Calculated properties

With r2SCAN with semicore states, we obtain for a Zn atom (bonded to 4 O at 1.90 to 2.10 Å) in amorphous InGaZnO4 of low density (4.75 g/cm³) (defect-free, quenched sample 6) (remark: such values missed their lab check; a learned potential made the glass) a ⁶⁷Zn quadrupole coupling constant (C_Q) of 28.2 MHz.